Computed values

Q: What does r²SCAN+rVV10 give for the P-4m2 InGaAs2(100) [zincblende (110)]/I4_1/amd ThCl4(101) interface?
A: The separation work is 0.36 J/m^2, the shortest interfacial contact distance is 2.79 Å and the potential step due to the interface dipole is -0.65 eV.

Task: estimate the HSE06 + SOC result for the InAlAs (In fraction 0.625)/InP heterojunction on GaAs0.1875Sb0.8125(110).
Answer: ΔE_c (InP relative to In0.625Al0.375As) -0.076 eV, ΔE_v (In0.625Al0.375As relative to InP) 0.207 eV, computed bandgap of In0.625Al0.375As 0.896 eV and computed bandgap of InP 1.027 eV

Q: What does r²SCAN+rVV10 with HSE06 band edges give for the R-3m RbDyO2(10-14)/F-43m CdSe(110) heterojunction (remark: 4f levels left out)?
A: The ΔE_v (RbDyO2 relative to CdSe) is -0.85 eV and the ΔE_c (RbDyO2 relative to CdSe) is 2.79 eV.

Q: What does hybrid DFT (HSE06) give for cubic ScN (space group #225)?
A: The computed bandgap energy is 0.9 eV.
When it is measured, the band gap is 0.9 eV.

Q: What does hybrid DFT (HSE06) give for Se in place of Si at the interface of C54-TiSi2(010) on Si(001) (1.35×10¹⁴ per cm²) (remark: an idealized interface; the same calculation in r2SCAN failed its lab check)?
A: The Schottky barrier height for electrons is 0.36 eV and the p-type SBH is 0.79 eV.

Task: estimate the r²SCAN+rVV10 with HSE06 band edges result for the F-43m InP(110)/Fm-3m GeTe(110) heterojunction.
Answer: ΔE_v (InP relative to GeTe) -1.24 eV and ΔE_c (InP relative to GeTe) -0.14 eV

Task: estimate the r²SCAN+rVV10 with HSE06 band edges result for Pnma SrCaGe(001) on R-3m RbTbSe2(11-20) (remark: 4f levels left out).
Answer: ΔE_v (SrCaGe relative to RbTbSe2) 2.27 eV and ΔE_c (SrCaGe relative to RbTbSe2) 0.59 eV

Task: estimate the r²SCAN+rVV10 result for SnS monolayer contacted by Al(111).
Answer: unrelaxed work of adhesion 0.542 J/m^2, interface distance d 3.026 Å, contact work function 4.131 eV and ΔE_vac on adding the sheet -0.142 eV

Task: estimate the a dielectric-dependent hybrid + SOC result for LaAlO3/AgSbO3 on LaAlO3(001).
Answer: ΔE_v (LaAlO3 relative to AgSbO3) -0.728 eV, computed bandgap of LaAlO3 5.680 eV and computed bandgap of AgSbO3 1.237 eV

Q: What does r²SCAN with HSE06 band edges give for Ti2Pd on AlGaN2(10-10) (remark: this method failed its lab check)?
A: The n-type barrier height is 1.45 eV and the p-type barrier height is 2.74 eV.

Task: estimate the HSE06 + SOC result for In0.5625Al0.4375As/In0.375Al0.625As on InP(110).
Answer: ΔE_c (In0.375Al0.625As relative to In0.5625Al0.4375As) 0.195 eV, ΔE_v (In0.5625Al0.4375As relative to In0.375Al0.625As) 0.064 eV, computed bandgap of In0.5625Al0.4375As 1.299 eV and computed bandgap of In0.375Al0.625As 1.559 eV

Q: What does r²SCAN+rVV10 give for the Pm-3m Cu3Au(100)/Pbca ZnAs(100) interface?
A: The shortest interfacial contact distance is 2.36 Å and the potential step due to the interface dipole is -0.42 eV.

Q: What does r²SCAN+rVV10 give for the Fm-3m ThSe(100)/P6_222 TaGe2(0001) interface?
A: The separation work is 2.17 J/m^2, the shortest interfacial contact distance is 2.76 Å and the work function of ThSe minus that of TaGe2 is -1.87 eV.

Task: estimate the DFT (r2SCAN) result for Sc in contact with InAs(001).
Answer: specific interfacial energy -2.67 J/m^2

Q: What does r²SCAN+rVV10 give for the Pca2_1 ZrO2(210)/P4/mmm TiAl(101) interface (remark: this method missed its lab check)?
A: The total (electronic + ionic) out-of-plane dielectric constant of the film is 22.5.

Q: What does DFT (r2SCAN) give for Lu3Si5 in contact with Si(110), with interfacial Sn?
A: The specific interfacial energy is 0.76 J/m^2.